Simulation summary

HF bound to the Si-terminated (210) face of HfSi (unit cell with b < c < a) by rev-vdW-DF2 => d(F_ads–Hf_surf), shortest 2.32 angstrom, F-H bond length of the adsorbed species 1.00 angstrom